First-principles data

crystal  system  functional  remark  thermodynamically stable charge state with EF at the valence band maximum of amorphous Al2O3 [e]  stable charge state with the Fermi level at the conduction band minimum of a-Al2O3 [e]
O vacancy with added H near the amorphous Al2O3/amorphous SiO2 interface  0.5 Å into the amorphous SiO2 from interface 1  r²SCAN  one site in one model; shallow levels aren't counted; the passivant doesn't stay bonded at the defect; includes a wider rearrangement of the stack; its depth differs with its charge  3  -1